Computed values

Compound, Case, Functional, Remark, pre-reaction coadsorption energy of the two molecules (negative values indicate binding) [eV]
geminal-silanol-terminated α-quartz SiO2(0001) (9.7 OH nm⁻²), "etch step (*O)Si(OH)3 + H2O(g) + H2O(g) → *OH + H2O(g) + Si(OH)4(g) (H2O breaking the last Si-O back bond, with a second H2O as the proton's relay; once the site has reacted with 1 H2O), lateral cell size: 1.44 nm²", rev-vdW-DF2//r²SCAN+rVV10, not checked against measurements, -1.28